{"formula": "TiTaSi2", "sg": "#166", "case": "neutral titanium interstitial (Ti_i), 28-site supercell", "xc": "PBE", "largest shift of a host atom [Å]": 1.103}
{"formula": "CsCl-type RbI", "case": "(110) facet, 18.5 Å thick film", "xc": "PBE+D4", "electron affinity [eV]": 1.67, "measured": "RbI (Fm-3m): electron affinity 1.2 eV"}
{"formula": "CdHgZn2Cl8", "case": "2D slab", "xc": "PBE+D4+U", "remark": "doubtful: it includes the strain energy of another functional's geometry", "energy of mixing from CdZnCl4 and HgZnCl4 as such sheets [meV/atom]": 0.660}
{"formula": "TiPN3", "sg": "#38", "case": "neutral phosphorus monovacancy (V_P), 30-site supercell", "xc": "PBEsol", "remark": "doubtful", "net spin moment of the cell [μB]": 1, "largest spin moment on one atom [μB]": 0.293}
{"formula": "Ta2W2Se7Te", "sg": "#156", "case": "iodine substitutional on selenium (I_Se) (site 5 of 7), on 1 of 21 sublattice sites", "xc": "PBE+D3(BJ)", "substitution energy [eV]": 0.97}
{"formula": "SnGe2O6", "sg": "#5", "xc": "WC", "hole mass (harmonic mean over directions) [m_e]": 1.994}
{"formula": "FePtNi2", "sg": "Pmmm", "case": "(110) surface, 8.3 Å film", "xc": "PET-OMat-S (machine-learned potential)", "surface energy [J/m²]": 1.79}
{"formula": "In4Al3GaS3Se5", "sg": "#6", "xc": "PBE+D3(BJ)", "energy of formation [eV per atom]": -0.61}